r²SCAN-D4/SMD//B3LYP-D4 predicts that Ga(OH)F(H2O)–OGa(OH)2(H2O) + H3O⁺(aq) (Ga–O acid hydrolysis, Ga2O3 cluster model) (hydrolysis in 1 M etchant with 3 extra explicit solvent waters) (remark: this method missed its lab check; the metal has fewer neighbors than in many solids, so may react far more easily than its film; the metal may hold too few waters; ωB97M-V's barriers on metals are below measured ones; forms with a further bridge, which can be much lower, were left out) has an activation free energy at 25 °C (largest rise from the reactants or any earlier minimum) of 39.0 kJ mol⁻¹ and a base-10 logarithm of the per-bond Eyring rate in s⁻¹ at 25 °C and an etchant concentration of 1 mol L⁻¹ of 6.0.
hybrid DFT (HSE06) predicts that a vacancy–O defect pair (VAl–ON) in 2H-aluminium nitride (charge 0, spin 1, about Cs symmetry, nucleus: Al with 4 N at 1.88 to 1.89 Å, 1.88 Å from the atom with the most spin, mean of 2 alike) has a ²⁷Al nuclear quadrupole coupling constant (NQCC) of 3.14 MHz, an electric field gradient asymmetry parameter of 0.54, an integrated spin magnetization in the atom's Voronoi volume of 0.004 electrons, a PAW-sphere s spin population of the atom of -0.003 electrons, a local p-channel spin population (PAW-sphere projection) of -0.003 electrons and a d-orbital spin population in the atom's PAW sphere of 0.005 electrons.
r²SCAN with HSE06 band edges predicts that As replacing O (AsO) in rutile germanium(IV) oxide in P4_2/mnm (optimal growth conditions for doping, As at -0.07 eV and O at -2.7 eV on a chemical-potential scale where the pure elements are 0) (remark: not checked against measurements) has a formation energy in the +2 charge state with the Fermi level at the valence band maximum of 1.43 eV, a formation energy in the +1 charge state with the Fermi level at the valence band maximum of 3.80 eV, a formation energy in the 0 charge state with the Fermi level at the valence band maximum of 6.40 eV and a formation energy in the -1 charge state with the Fermi level at the valence band maximum of 9.98 eV.
PBEsol on r²SCAN+rVV10 geometries gives a free-standing (011) film of 8 cation layers cut from polar orthorhombic (Pca21) Hf0.5Zr0.5O2 (polar axis c, Hf and Zr in alternate planes, with 2 H2O taken up on each face and 1 × (H⁺ taken off on the positive face and H⁺ added on the negative face) per 37 Å² cell) (remark: not checked against measurements; rough, as the bare film leaves this phase) a cumulative H2O adsorption energy per cell on the initially bare film (negative if energetically favoured) of -4.896 eV.
HSE06 on r²SCAN+rVV10 geometries gives zinc blende ZnO co-doped with 8.33% Li and 8.33% In on the cation sites (fully relaxed Zn40Li4In4O48 supercell, one special quasi-random structure) (remark: this method missed its lab check) a computed electronic band gap (counting any defect levels) of 2.11 eV.
rev-vdW-DF2 predicts that I_Co in CoSi(100) (Co/Si-terminated, site depth 3.0 Å) (off-site relaxation of I) (remark: metastable, as a structure with a displaced host atom lies over 1 eV lower) has a h_I above the clean-surface top atomic plane of -2.31 Å, an off-site displacement of I of 0.90 Å, an I–Co nearest-neighbour distance of 2.39 Å, an I–Si nearest-neighbour distance of 2.54 Å, a Bader charge on I of -0.13 e and a largest host-lattice atomic displacement u_max of 1.20 Å.
HSE06 ΔSCF on r²SCAN+rVV10 geometries predicts that a Si atom (in a molecule with no bond to the surface; bonded to 3 C and Cl) of intact adsorbed SiMe3Cl on amorphous SiO2 with 4.1 OH per nm² (coverage 0.69 per nm²) (remark: not checked against measurements; one small patch, and a learned potential made the glass; the surface is metastable, as it has a lower form) has a Si 2p3/2 core-level shift with respect to Si bound to 3 C and Cl in gaseous trimethylchlorosilane of -0.14 eV.
DFT (r2SCAN) gives an unsupported 0.69-nm-thick nanosheet with (100) faces, made of TaAs (tantalum monoarsenide) in I4_1md (4-layer slab at 300 K, current in the [010] direction) (remark: not checked against measurements; very sensitive to the Fermi level) a width-normalized ballistic conductance at ΔE_F = -0.2 eV of 4.67 G₀/nm, a width-normalized ballistic conductance at ΔE_F = -0.1 eV of 2.77 G₀/nm, a width-normalized ballistic conductance at ΔE_F = +0.1 eV of 1.69 G₀/nm and a width-normalized ballistic conductance at ΔE_F = +0.2 eV of 2.99 G₀/nm.
HSE06 ΔSCF on r²SCAN+rVV10 geometries predicts that a Si atom (bonded to 3 C and Cl) of intact adsorbed SiMe3Cl on bare, unpassivated amorphous InGaZnO4 (coverage 0.86 × 10¹⁴ cm⁻²) (remark: not checked against measurements; one small patch, and a learned potential made the glass; at best metastable, as a reacted form is lower) has a Si 2p3/2 core-level shift with respect to Si bound to 3 C and Cl in gaseous trimethylchlorosilane of 0.62 eV.
RPBE//r²SCAN+rVV10 predicts that the reaction SiH2Cl2(g) → SiHCl2* + H* (dissociative adsorption) at two neighbouring atoms of a step's edge (bare Si and bare Si) on Si(001)-(2×1):H surface with SB steps of the nonrebonded type, bare only at the reaction site (in-plane supercell area 4.73 nm²) (remark: r2SCAN+rVV10 missed its lab check on barriers; a spin crossing wasn't calculated) has a ΔE‡ (from the adsorbed state) of 0.34 eV, an apparent barrier referenced to separated reactants of 0.59 eV, a barrier for the reverse reaction of 2.08 eV and an energetic span of the reaction path (largest rise from any state to a later one) of 0.59 eV.
transition-state theory on optB88-vdW//r²SCAN+rVV10 gives the reaction Ru(tmm)(CO)3 → Ru(tmm)(CO)2* + CO (Ru(tmm)(CO)3 = tricarbonyl(trimethylenemethane)ruthenium) at a full inhibitor layer of (dimethylamino)trimethylsilane (bound by SiMe3(NMe2) + H* → SiC3H9* + C2H7N; 2.5 per nm²) on amorphous HfO2 surface bearing 6.7 OH groups per nm² (10 Pa gas pressure, 1.19 nm² cell) (remark: not checked against measurements; a higher saddle may lie on the way; an unconfirmed saddle; one patch of a glass that a learned potential made; with estimated vibrations) an Arrhenius E_a of the reaction from the adsorbed state at 250 °C of 2.93 eV, a log10 of the rate constant from the adsorbed state in s⁻¹ at 250 °C of -15.0, a base-10 logarithm of the reverse rate coefficient in s⁻¹ at 250 °C of 8.0 and a decadic logarithm of the reaction probability per incident molecule at 250 °C of -25.0.
a collision-limit estimate on r²SCAN-D4//PBE0-D3(BJ) predicts that the gas-phase reaction Ti(NMe2)3(OiPr) → Ti(NMe2)2(OiPr) + NMe2 (remark: not checked against measurements) has a log10 of an upper bound on the high-pressure rate constant in s⁻¹ at 200 °C of -14.8, a log10 of an upper bound on the high-pressure rate constant in s⁻¹ at 300 °C of -8.7 and a log10 of an upper bound on the high-pressure rate constant in s⁻¹ at 400 °C of -4.4.
harmonic transition-state theory on rev-vdW-DF2 gives the dissociation of adsorbed CHNH2 into adsorbed NH2 and CH on the Si-terminated NbSi2(10-12) surface (remark: this method missed its lab check on barriers) a log10 of the reverse reaction rate per site in s⁻¹ at unit coverages and 300 °C of -6.8.
r²SCAN+rVV10 on r²SCAN geometries predicts that an added Ru atom in a-Si3N4 (ensemble mean over amorphous models, lowest-energy site in each) (remark: not checked against measurements; a learned potential made the glass; the guest binds to a flaw of the glass in some cells) has a transition level ε(+2/+1) measured from the VBM of 0.54 eV, a transition level ε(+1/0) measured from the VBM of 1.21 eV and a transition level ε(0/-1) measured from the VBM of 1.88 eV.
one-shot HSE06 on r²SCAN+rVV10 orbitals and geometries gives an M-phase (P21/c) ZrO2 (111) film with 3 layers of metal ions and vacuum on both sides (in-plane lattice constants optimized, areas taken before relaxation, unpassivated) (remark: not checked against measurements; the k-mesh can miss a band edge) an IP (average of both sides) of 7.96 eV, an electron affinity E_vac − E_C (avg. of both sides) of 2.38 eV and a computed electronic band gap (counting any surface states) of 5.58 eV.
r²SCAN+rVV10//rev-vdW-DF2 predicts that the reaction SiH4* + F* → SiH3* + HF* on W(110) (remark: the same calculation in rev-vdW-DF2 missed its lab check; probably too high; only an estimate, as no saddle converged; the top lies below the separated reactants or products) has an activation energy E_a (reference: reactants adsorbed separately) of 1.39 eV.